We ran r²SCAN on VCrC$_2$ (space group R$\bar{3}$m) and found that its resistivity × MFP, worst axis is 24.2 ×10⁻¹⁶ Ω m².
When Ta$_{14}$WMo (space group P4/mmm) is calculated with r²SCAN, the resistivity × MFP, worst axis is 5.35 ×10⁻¹⁶ Ω m².
We ran r²SCAN on CaPt$_6$B$_4$ (space group P$\bar{3}$m1) and found that its resistivity × MFP, worst axis is 18.9 ×10⁻¹⁶ Ω m².
When Rb3KHg2F9 (space group P-3m1) is calculated with r²SCAN, the resistivity × MFP, worst axis is 332 ×10⁻¹⁶ Ω m² and the degree of transport spin polarisation is -100 %.
When Y$_2$ScZrSb$_2$ (space group Immm) is calculated with r2SCAN+rVV10, the resistivity × MFP, worst axis is 35.8 ×10⁻¹⁶ Ω m².
When Ca$_3$Pd$_3$Cu (space group Cmcm) is calculated with r²SCAN, the resistivity × MFP, worst axis is 22.5 ×10⁻¹⁶ Ω m².
When Sc$_4$PdPt$_2$ (space group R$\bar{3}$m) is calculated with r²SCAN, the resistivity × MFP, worst axis is 20.4 ×10⁻¹⁶ Ω m².
When Li2Mg3Ir2Al (space group P-4m2) is calculated with r²SCAN, the resistivity × MFP, worst axis is 15.2 ×10⁻¹⁶ Ω m².
When YIr$_2$Al$_2$ (space group I4/mmm) is calculated with r²SCAN, the resistivity × MFP, worst axis is 13.5 ×10⁻¹⁶ Ω m².
When Au$_3$InAl (space group P2$_1$/m) is calculated with r²SCAN, the resistivity × MFP, worst axis is 14.3 ×10⁻¹⁶ Ω m².
When MgZrRh (space group P4/nmm) is calculated with r²SCAN, the resistivity × MFP, worst axis is 23.9 ×10⁻¹⁶ Ω m².
We ran r²SCAN on Co$_3$Pt$_2$Ga$_8$ (space group Cmmm) and found that its resistivity × MFP, worst axis is 24.8 ×10⁻¹⁶ Ω m² and its degree of transport spin polarisation is 3 %.